First-principles data

Formula  Space group  Method  Theoretical energy gap [eV]
Ba4LuIr3O12  No. 166  r2SCAN meta-GGA  0.00
KMgSbTe3  No. 11  HSE06 hybrid DFT  1.48
La3Co2Ga9  No. 71  r2SCAN meta-GGA  0.00
Pu2NiSb4  No. 115  r2SCAN+rVV10  0.00